Calculated properties

Calculations on the (010) surface of PdAu4Al (space group Amm2) (6.0 Å film) with N12 (remark: doubtful: it includes the strain energy of another functional's geometry) yield a surface energy per unit area of 1.20 J/m².
With PET-MAD-S 1.6 (machine-learned potential), we obtain for the Ti3MoPt (110) surface (space group Cmcm, no. 63) (8.5 Å thick film) a surface energy per unit area of 2.48 J/m².
Calculations on the (110) surface of Ti5MnRh4 (space group P4/mmm) (8.4 Å film) with HSE06 (remark: doubtful: it includes the strain energy of another functional's geometry) yield a surface energy per unit area of 2.28 J/m².
Calculations on the Sc2SnN (11-20) surface (space group P63/mmc, no. 194) (8.2 Å thick film) with SevenNet-0 (machine-learned potential) yield a surface energy per unit area of 1.03 J/m².
Calculations on the (010) surface of Cr3C (space group Pnma) (13.2 Å film) with r2SCAN yield a surface energy per unit area of 3.62 J/m².
With OFR2, we obtain for the (110) surface of Mg4Au3Ga (space group P4/mmm) (11.6 Å film) (remark: doubtful: it includes the strain energy of another functional's geometry) a surface energy per unit area of 0.86 J/m².
Calculations on the InAl2As3 (100) surface (space group Pmn21, no. 31) (8.2 Å thick film) with r2SCAN+D3(BJ)-ATM yield a surface energy per unit area of 0.83 J/m².
Calculations on the (001) surface of Ti2ZnN (space group Cmcm) (8.3 Å film) with MS-B86bl (remark: doubtful: it includes the strain energy of another functional's geometry) yield a surface energy per unit area of 1.70 J/m².